compound & symmetry & theory & Fermi-level density of states [per eV per atom] \\
\hline
Ti4O & #47 & r²SCAN & 0.66 \\